First-principles data

r2SCAN gives GaInO$_{6}$Sc$_{2}$ [R$\bar{3}$] a volume of 12 Å³/atom.
r2SCAN gives the (110) surface plane of AgIn$_{5}$Mg$_{4}$ [P4/mmm] (t$_{film}$ = 4.5 Å) a work function of 4.0 eV.
LDA predicts that a neutral Au-site vacancy ($\mathrm{V_{Au}}$) (next to 6 Au, 4 Cu and 2 Ga) in Au$_{6}$Cu$_{3}$Ga$_{2}$ [P$\bar{1}$] (pure-element reservoirs, 33-atom supercell) (remark: doubtful: it includes the strain energy of another functional's geometry) has a formation energy of 1.2 eV.
r2SCAN+D3(BJ)-ATM gives a Si atom occupying a B lattice site ($\mathrm{Si_{B}}$) (site 1 of 2) in Al$_{3}$As$_{6}$B$_{2}$In [P1] (1/4 substitution) a computed gap between filled and empty levels of 0.000 eV.
HSE06 gives the (0001) surface plane of Au$_{3}$Mn [P6$_{3}$/mmc] (t$_{film}$ = 4.7 Å) (remark: not the ground state) a work function of 4.7 eV.
r2SCAN gives Pb$_{3}$S$_{2}$Se$_{2}$Sn [P4/mmm] a volume of 28 Å³/atom.
r2SCAN+rVV10 gives Hf4Zr2MnZn5 [Cm] a density of states within about 0.4 eV of the Fermi level of 0.458 states/eV per atom.
vdW-DF-cx gives the (100) surface plane of Ag$_{2}$Ca$_{3}$ [P4/mbm] (t$_{film}$ = 8.0 Å) (remark: doubtful) a density of states within about 0.2 eV of the Fermi level of 0.869 states/eV per atom.
PBEsol predicts that the (001) surface plane of Br$_{2}$K$_{2}$ORb$_{2}$ [I4/mmm] (t$_{film}$ = 8.6 Å) has an ionization energy of 2.6 eV.
HSE06 predicts that the (010) surface plane of Ga$_{4}$Ir$_{2}$Sr$_{3}$ [C2/m] (t$_{film}$ = 6.7 Å) (remark: doubtful: it includes the strain energy of another functional's geometry) has a surface energy of 0.9 J/m2.
r2SCAN predicts that Sb substituting for Ta (site 1 of 3) in Ta2S3 [P6322] (1 in 24) has a density of states within about 0.4 eV of the Fermi level of 0.417 states/eV per atom.
r2SCAN gives S$_{6}$Se$_{2}$Sn$_{3}$Ti [R$\bar{3}$m] a lattice constant a of 7.532 Å and a lattice constant c of 17.45 Å.
HSE06 predicts that the (001) surface of Li4SeO5 [C2/c] (7.8 Å film) has a surface energy of 0.6 J/m2.
mBEEF gives a neutral Pt vacancy in NbPtPd4 [Cmmm] (36-atom cell, from the pure elements) (remark: doubtful: it includes the strain energy of another functional's geometry) a formation energy of 1.8 eV.
HSE06 predicts that a (010) film of MoTaW$_{2}$ (thickness t ≈ 11 Å (ordered-cell indices), Ti substitution at the outermost Mo sites) has a work function of 4.9 eV.
HSEsol predicts that NbPd3Zn2 [P4/mmm] has a computed band gap of 0.0 eV.
r2SCAN predicts that Fe$_{2}$NiW [P4/mmm] (remark: doubtful: the cells may be in different spin or electronic states, so their differences needn't come from the stated change) has a spin polarisation near the Fermi level of -9.91 % and an orbital moment of the most magnetic element of 0.043 μB.
PBEsol predicts that Hf6PtTe2 [P-62m] has a formation energy of -0.6 eV/atom.
HSE06 predicts that the (110) surface plane of Al$_{2}$Ir$_{2}$NiRu$_{3}$ [P4/mmm] (t$_{film}$ = 9.6 Å) has a computed band gap of 0.0 eV.
PET-OMAD-S (machine-learned potential) gives a neutral La-on-Sc antisite defect ($\mathrm{La_{Sc}}$) (next to 12 Al, 3 La and 1 Sc) in Al$_{8}$LaSc$_{3}$ [P3m1] (pure-element reservoirs, 36-atom supercell) a formation energy of 0.0 eV.
r2SCAN gives Al$_{2}$InNi$_{4}$Y [C2/m] a volume of 16 Å³/atom.
PBEsol predicts that the (100) surface of Mn5Al [Cmmm] (5.8 Å film) (remark: doubtful) has a surface energy of 2.8 J/m2.
HSEsol predicts that a neutral Al-on-La antisite defect ($\mathrm{Al_{La}}$) in AlLaPtSi$_{2}$ [I4mm] (supercell size: 45 atoms) has a density of states within about 0.4 eV of the Fermi level of 0.292 states/eV per atom.
HSE06 gives CaF$_{4}$Mg [C2/c] a computed band gap of 9.2 eV.
LDA gives a P atom occupying a S lattice site ($\mathrm{P_{S}}$) (site 3 of 5) in Hf$_{4}$NbS$_{10}$ [C2/m] (1/30 substitution) (remark: doubtful: the cells may differ in a second way, such as a distortion that only some of them made, so their differences needn't come from the stated change) a density of states within about 0.4 eV of the Fermi level of 0.183 states/eV per atom.
PET-OMat-S (machine-learned potential) gives Sr8Ca [I4/mmm] a formation energy of 0.0 eV/atom.
HISS+SOC predicts that the (110) surface plane of IrV$_{3}$ [Fm$\bar{3}$m] (t$_{film}$ = 6.3 Å) has a computed band gap of 0.0 eV. Experiment gives bulk IrV3 (A15, Pm-3n) a band gap of 0 eV (a metal, no gap).
rVV10 predicts that Ta2Cr2O11 [R-3m] has a formation energy of -2.4 eV/atom.
HSE06 gives the (100) surface plane of Pd$_{5}$Sn [C2/m] (t$_{film}$ = 12.4 Å) a work function of 4.6 eV.
r2SCAN predicts that a vanadium atom occupying a Pt lattice site in Cu3Au-type Cu$_{3}$Pt (1/8 substitution) has a substitution energy of 1.3 eV.
r2SCAN gives a neutral Ga vacancy (site 2 of 7) in Ga7As6Sb [Cm] (42-atom cell) (remark: doubtful) a net spin moment of the cell of 0.250 μB and a largest spin moment on one atom of 0.039 μB.
vdW-DF-cx gives Mo$_{3}$N$_{8}$W$_{5}$ [C2/m] a density of states within about 0.4 eV of the Fermi level of 0.367 states/eV per atom.